rev-vdW-DF2 run on CH3C(CH2)(CH3)N ligand transfer from adsorbed Mo(CH3C(CH2)(CH3)N)((CH3)3CN) to the Mo(111) surface leaving adsorbed Mo((CH3)3CN) finished: molybdenum-nitrogen distance in the activated complex (bond being broken) = 3.15 Å, TS imaginary mode frequency with a frozen slab (absolute value) = 86 cm^-1, net Bader charge of the adsorbate at the transition state = -1.98 e, ΔZPE‡ (forward) = -0.06 eV
rev-vdW-DF2 run on reaction Mo(NH2)* → Mo* + NH2* on Mo/N-terminated β-Mo2N(001) finished: molybdenum-nitrogen distance in the activated complex (bond being broken) = 2.63 Å, TS imaginary mode frequency with a frozen slab (absolute value) = 96 cm^-1, net Bader charge of the adsorbate at the transition state = -0.15 e, ΔZPE‡ (forward) = -0.03 eV